hydroxylated α-cristobalite SiO2(101) (single silanols, 4.9 OH/nm²), O atom (in C3H9O4Si; bonded to H and O; donating an H bond to O) of the adsorbed product of the step O-SiHMe(OEt)* + O3 → O-SiMe(OEt)(OOOH)* (earlier: SiHMe(OEt)2 binds at O-H and loses OEt as EtOH), surface concentration Γ = 0.61 nm⁻² by r2SCAN ΔSCF on r2SCAN+rVV10 geometries (remark: its lab check passed, but had no case like this; the product may have lower forms) -> O 1s core-level shift excluding final-state screening, relative to the same line of the substrate 1.68 eV
hydroxylated monoclinic HfO2(001) surface (7.6 bridging OH/nm²), O atom (bonded to C) of intact adsorbed CO, surface concentration Γ = 0.95 nm⁻² by r2SCAN ΔSCF on r2SCAN+rVV10 geometries (remark: its lab check passed, but had no case like this) -> O 1s core-level shift excluding final-state screening, relative to the same line of the substrate 3.73 eV
hydroxylated hexagonal La2O3(0001), with 10.0 OH per nm², surface O atom (bonded to 3 La; 1.0 Å below the adsorbate-free surface's top heavy atom) beside the adsorbed product of the step O-H* + ZnEt2 → O-ZnEt* + C2H6, coverage 0.83 per nm² by r2SCAN ΔSCF on r2SCAN+rVV10 geometries (remark: its lab check passed, but had no case like this; one of several forms of this termination; the surface is metastable, as it has a lower form; the substrate's O line converged slowly; the product may have lower forms) -> O 1s core-level shift excluding final-state screening, relative to the same line of the substrate -0.33 eV
nitrided SiO2/4H-SiC (polar faces), O atom (bonded to 3 Si at 1.75 to 1.76 Å; 4.2 Å from the defect's centre; 3.1 Å into the amorphous SiO2 from the interface at the Si face (0001) of 4H-SiC) at an O vacancy (charge +1; spin moment 1 μB; 5.4 Å into the amorphous SiO2 from the interface at the C face (000-1) of 4H-SiC) in a stack by PBEsol ΔSCF on HSE06 geometries (remark: atoms' shifts narrowly missed their lab check; one small model of the interface; the carrier is trapped on other atoms nearby; not converged with the cell's size) -> O 1s initial-state shift with respect to the average binding energy in the interior of the amorphous SiO2 without the defect 2.33 eV
hydroxylated α-Al2O3(0001), with 15.3 bridging OH per nm², O atom (in C3NiO3; bonded to C; one of 3 alike) of the adsorbed product of the step Ni(CO)4 → Ni(CO)3* + CO, coverage 0.73 per nm² by r2SCAN ΔSCF on r2SCAN+rVV10 geometries (remark: not checked against measurements; the product may have lower forms) -> initial-state contribution to the oxygen 1s chemical shift from oxygen bonded to carbon in Ni(CO)4 vapour -1.14 eV
Cu(111) (clean surface), O atom (in C11H10Co2O5; bonded to C; O-C 1.14 Å) of the adsorbed product of the step CCTBA → CO* + C11H10Co2O5* (CCTBA dissociates at its Co-C bond), surface concentration Γ = 1.14 nm⁻² by r2SCAN ΔSCF on r2SCAN+rVV10 geometries (remark: not checked against measurements; the product may have lower forms) -> initial-state part of the O 1s shift (relative to O bonded to C in gaseous CCTBA, after adding the adsorbate-free surface's work function) 0.38 eV
AlN(0001) slab with a mixed top termination of 75% Al–OH and 25% Al–H2O, O atom (bonded to Mo; accepting 2 H bonds from O; one of 2 alike) of intact adsorbed MoO2Cl2, surface concentration Γ = 1.00 nm⁻² by r2SCAN ΔSCF on r2SCAN+rVV10 geometries (remark: not checked against measurements; the slab has an unscreened polarization field; the surface is metastable, as it has a lower form) -> initial-state contribution to the oxygen 1s chemical shift from oxygen bonded to molybdenum in MoO2Cl2 vapour -0.72 eV
bare GaAs(110) surface, O atom (bonded to O, and to 2 Ga of the surface) of intact adsorbed O3, surface concentration Γ = 0.74 nm⁻² by r2SCAN ΔSCF on r2SCAN+rVV10 geometries (remark: not checked against measurements; at best metastable, as a reacted form is lower; a bond of the surface opens) -> initial-state term of ΔEB(O 1s) relative to O bonded to O in gaseous O3 -0.95 eV
SiO2 film on the Si(111) substrate in model 2, O atom (bonded to 2 Si at 1.61 to 1.63 Å with an angle of 142°; 3.0 Å from the defect's centre; 1.3 Å into the amorphous SiO2 from the interface) at a Si dangling bond (backed by three O) (charge 0; spin moment 1 μB; 1.2 Å into the amorphous SiO2 from the interface) in a stack by PBEsol ΔSCF on HSE06 geometries (remark: atoms' shifts narrowly missed their lab check; one small model of the interface) -> O 1s initial-state shift with respect to the average binding energy in the interior of the amorphous SiO2 without the defect -0.06 eV, total minus initial-state O 1s BE shift, both measured from the mean line inside the amorphous SiO2 with the defect absent -0.68 eV
Si0.5Ge0.5(100)-(2×1), with one Cl on each dimer atom, O atom (bonded to O, and to Si of the surface; O-O 1.51 Å, O-surface Si 1.66 Å) of intact adsorbed O2, coverage 0.82 per nm² by r2SCAN ΔSCF on r2SCAN+rVV10 geometries (remark: not checked against measurements; one random arrangement of the alloy; at best metastable, as a reacted form is lower; a bond of the surface opens) -> O 1s binding-energy shift excluding final-state relaxation, relative to O coordinated to 2 H in gaseous H2O 2.98 eV